DFT results

Formula  Symmetry  System  Method  Remark  Result
tetragonal Mg₂CaNP  P4/mmm, no. 123  -  r2SCAN  -  energy of formation -0.98 eV/atom
trigonal Al₅InAs₃Sb₃  P3m1, no. 156  -  PBEsol  without LO-TO splitting  top optical phonon 365 cm-1
orthorhombic BaLiN  Pnma, no. 62  -  HSE06  -  calculated band gap 1.24 eV
LiScRhAs  F-43m  -  r²SCAN50  -  volume 14.2 Å³/atom
tetragonal Cs₄OI₂  I4/mmm, no. 139  -  LDA  doubtful: it includes the strain energy of another functional's geometry  energy of formation -1.61 eV/atom
rhombohedral ZrHfSiP  R3m, no. 160  on the lattice of HfZrAsP  HISS  -  calculated band gap 0.00 eV
trigonal SnCaSeO₆  P312, no. 149  -  SOGGA11  -  calculated smallest direct gap 3.364 eV
cubic GaRh₇  Fm3̄m, no. 225  -  PBEsol  -  density of states within about 0.2 eV of the Fermi level 1.023 states/eV per atom
HfTiAu2  P4mm  -2.25% biaxial strain in the (001) plane  PBEsol  -  density of states within about 0.2 eV of the Fermi level 0.505 states/eV per atom; mean Fermi velocity 4.546 10⁵ m/s; energy relative to the unstrained cell 10.98 meV/atom; mean in-plane stress, positive in tension -4.279 GPa
tetragonal AgZn₃Ca₆Ba₂  I4mm, no. 107  -  PBEsol  -  volume 31.5 Å³/atom
monoclinic ordered PtS₁.₅Se₀.₅  Pm, no. 6  on the lattice of Sn2S3Se  HSE06  -  calculated band gap 1.59 eV
rhombohedral AgBa₂As  R3̄m, no. 166  -  rSCAN  -  calculated band gap 0.85 eV